Computed values

| formula | space group | case | theory | remark | result | experiment |
|---|---|---|---|---|---|---|
| WO3 | P21/c | interstitial Mn | DD-RSH-CAM | a lower state may be missing; a less sure level; less sure for a partly filled d or f shell; an unsure finite-size correction; this method missed its lab check | transition level above valence band (+7/+3) 1.29 eV; transition level below conduction band (+7/+3) 2.57 eV | - |
| ZnSe | - | In-Cl pair (In_Zn–Cl_Se), in its lowest form at each charge | r2SCAN meta-GGA | the pair may not be bound; not checked against measurements | transition level above valence band (+2/0) 1.22 eV; pressure coefficient of the transition level's height above the valence band (+2/0) -35 meV/GPa; pressure coefficient of the transition level's depth below the conduction band (+2/0) 101 meV/GPa | - |
| zinc-blende CdS | F-43m | Br on S's site | DD-RSH-CAM + a hydrogenic model with r²SCAN's band mass | this method missed its lab check | transition level above valence band (+1/0) 2.65 eV; transition level below conduction band (+1/0) 0.03 eV | CdS (P63mc): defect level below the conduction band = 32.5 meV (for Br, donor, S site) |
| rhombohedral TiBaO3 | R3m | substitutional Si on the O site | r²SCAN with HSE06 band edges | the host's gap is unsure | transition level above valence band (+4/+2) 3.18 eV; transition level below conduction band (+4/+2) 0.78 eV; transition level above valence band (+2/0) 3.60 eV; transition level below conduction band (+2/0) 0.36 eV | - |
| alpha-Al2O3 | R-3c | substitutional Be on the Al site, net spin 3 μB at charge +2 and 2 μB at charge +1 | r2SCAN meta-GGA | the spin is unsure; one charge would lose its carrier to a band; this method missed its lab check | transition level above valence band (+2/+1) -0.22 eV; transition level below conduction band (+2/+1) 7.37 eV | - |
| monoclinic ZrO2 | - | O-Ti pair (O_i–Ti_Zr), in its lowest form at each charge | DD-r²SCAN | not checked against measurements | transition level above valence band (0/-2) 2.66 eV; pressure coefficient of the transition level's height above the valence band (0/-2) -19 meV/GPa; pressure coefficient of the transition level's depth below the conduction band (0/-2) 21 meV/GPa | - |
| gallium substituting for tin in a free-standing black-phosphorus-like puckered SnSe monolayer | - | - | HSE06 hybrid DFT | one charge is never the lowest in HSE06 (negative U); such values missed their lab check | transition level above valence band (+1/0) 0.90 eV; transition level below conduction band (+1/0) 0.70 eV; transition level relative to the vacuum level (+1/0) -3.88 eV; transition level above valence band (0/-1) 0.68 eV; transition level below conduction band (0/-1) 0.92 eV; transition level relative to the vacuum level (0/-1) -4.09 eV | - |
| tetragonal GeO2 | - | substitutional Ag on the Ge site, net spin 0 μB at charge +1 and 1 μB at charge 0, in a metastable form at charge +1 | HISS | this method missed its lab check | transition level above valence band (+1/0) 1.12 eV; transition level below conduction band (+1/0) 3.92 eV | - |
| GaAs | - | substitutional Os on the Ga site, net spin 0 μB at charge +1 and 1 μB at charge 0 | DD-r²SCAN | - | transition level above valence band (+1/0) 0.76 eV; transition level below conduction band (+1/0) 0.59 eV | - |
| ordered In0.5Al0.5P | P-4m2 | substitutional Se on the P site | r²SCAN with HSE06 band edges + a hydrogenic model with r²SCAN's band mass | this method missed its lab check | transition level above valence band (+1/0) 2.22 eV; transition level below conduction band (+1/0) 0.05 eV | In0.5Al0.5P (alloy, F-43m): defect level below the conduction band = 0.072 eV (for Se, donor) |
| cubic Sc2O3 | Ia-3 | Pd in an interstitial position | r²SCAN with HSE06 band edges | a lower state may be missing; less sure for a partly filled d or f shell; the host's gap may be too narrow | transition level above valence band (+2/+1) 2.29 eV; transition level below conduction band (+2/+1) 3.40 eV; transition level above valence band (+1/0) 2.89 eV; transition level below conduction band (+1/0) 2.80 eV | - |
| 4H-SiC | - | N-Be pair (N_C–Be_Si), in its lowest form at each charge | DD-r²SCAN | not checked against measurements | transition level above valence band (0/-1) 0.71 eV; pressure coefficient of the transition level's height above the valence band (0/-1) -2 meV/GPa; pressure coefficient of the transition level's depth below the conduction band (0/-1) 5 meV/GPa | - |